Computed values

Compound & System & Functional & Remark & Result \\
\hline
SiF3(ads) on Mo(111) & - & optB88-vdW//rev-vdW-DF2 & the same calculation in rev-vdW-DF2 missed its lab check & formation energy E_f with respect to gaseous HF, SiH4 and H2 -5.65 eV \\
CH2CH(ads) on CH-precovered Ru(0001) with a CH areal density of 9.8 × 10^14 cm⁻² & 1.02 nm² cell & r²SCAN+rVV10//rev-vdW-DF2 & the same calculation in rev-vdW-DF2 missed its lab check on clean surfaces & energy of formation from CH4(g) and H2(g) 1.62 eV; adsorption energy relative to that on the clean surface (positive = destabilized) 0.34 eV \\
F_O in a-InGaZnO4 (cooling rate 3 K/ps) & at an O site originally bonded to In at 2.06 Å, In at 2.09 Å, In at 2.10 Å, Fermi level at the conduction band minimum, against ½F2 and ½O2 & DFT (r2SCAN) & a learned potential made the glass; not checked against measurements; one site in one model; in a larger cell the conduction band may take its electrons & E_form, charge state -1 -0.05 eV \\
CCCHO adsorbed on Rh(211) & - & r²SCAN+rVV10//rev-vdW-DF2 & the same calculation in rev-vdW-DF2 missed its lab check; the slab's lower magnetic state isn't used & formation energy E_f with respect to gaseous CH4, H2O and H2 3.94 eV \\